Computed values

HSE06 with spin–orbit coupling gives the interface of Zn0.1875Cd0.8125Se with Cd0.5Mg0.5S0.25Se0.5Te0.25 on InP(001) a conduction band offset E_c(Cd0.5Mg0.5S0.25Se0.5Te0.25) − E_c(Zn0.1875Cd0.8125Se) of 0.557 eV, a computed E_g(Zn0.1875Cd0.8125Se) of 1.46 eV and a computed E_g(Cd0.5Mg0.5S0.25Se0.5Te0.25) of 1.86 eV.
r2SCAN+rVV10 predicts that the cubic FeCo(110)/hexagonal beryllium oxide (10-10) interface (remark: this method failed a lab check: work of separation) has a work of separation (WoS) of 1.35 J m⁻².
r2SCAN+rVV10 predicts that the hexagonal lutetium(0001)/hexagonal molybdenum disulfide (0001) interface has a d_min (film–substrate) of 2.62 Å and an interface dipole of -1.58 eV.
r2SCAN with HSE06 band edges gives CoCr/a-ZrO2 (remark: a learned potential made the glass; doubtful) a Φ_Bp of 3.71 eV.
r2SCAN+rVV10 with HSE06 band edges gives orthorhombic silicon diselenide (100) covered by cubic Pd3Sn(111) (remark: this method failed a lab check: a barrier's change between two metals on one substrate) a Φ_Bn of 0.505 eV and a Φ_Bp of 2.15 eV.
r2SCAN+rVV10 predicts that the cubic silver(100)/trigonal lanthanum oxyselenide (0001) interface, lattice match 3 has a d_min (film–substrate) of 2.37 Å and an interface dipole of 1.10 eV.
r2SCAN+rVV10 with HSE06 band edges gives the cubic beryllium sulfide (110)/monoclinic tantalum oxynitride (100) interface a valence band offset E_v(BeS) − E_v(TaON) of 1.20 eV and a conduction band offset E_c(BeS) − E_c(TaON) of 2.20 eV.
r2SCAN+rVV10 gives the cubic gold(111)/trigonal lanthanum oxyselenide (01-11) interface (remark: this method failed a lab check: work of separation) a work of separation (WoS) of 0.913 J m⁻².
r2SCAN+rVV10 gives 1L-arsenene/titanium nitride (100) an unrelaxed work of adhesion of 0.855 J m⁻², a height of the monolayer above the substrate surface of 2.80 Å, a contact work function of 2.87 eV and a vacuum level (VL) shift due to the added sheet of 0.946 eV.
r2SCAN+rVV10 predicts that P4/nmm SnO(001) on Ia-3 Lu2O3(100) has a work of separation (WoS) of 0.763 J m⁻², a d_min (film–substrate) of 2.09 Å and an interface dipole of 0.795 eV.
r2SCAN+rVV10 predicts that Mo0.25W0.75Te2 on MoSi2N4 has an areal binding energy of 18.5 meV/Å^2, a vdW gap width of 3.60 Å and an interface dipole of 0.150 eV.
r2SCAN+rVV10 predicts that the rhombohedral barium titanate (11-20)/tetragonal InGaAs2(100) [zincblende (110)] interface, lattice match 3 has a work of separation (WoS) of 0.560 J m⁻², a d_min (film–substrate) of 1.83 Å and an interface dipole of -1.28 eV.
r2SCAN+rVV10 with HSE06 band edges gives trigonal thulium oxysulfide (0001) covered by cubic chromium(111) (remark: this method failed a lab check: a barrier's change between two metals on one substrate; 4f levels left out) a Φ_Bn of 1.23 eV and a Φ_Bp of 2.90 eV.
r2SCAN+rVV10 predicts that the cubic SrHg(110)/cubic nickel disilicide (110) interface, lattice match 2 has a work of separation (WoS) of 1.79 J m⁻², a d_min (film–substrate) of 2.77 Å and a work function difference (SrHg minus NiSi2) of -1.74 eV.
r2SCAN+rVV10 gives Nb(110) on Sc2O3(110) (bixbyite structure) (remark: this method failed a lab check: a work of adhesion's change between two substrates) an interfacial cleavage energy of 1.71 J m⁻², a W_adh (upper limit 2 × metal surface energy) of 1.71 J m⁻² and an angle of contact of 108 deg.
r2SCAN+rVV10 with HSE06 band edges gives ruthenium aluminide (110) bonded to magnesium oxide (110) (rock salt type) a Φ_Bn of 2.82 eV.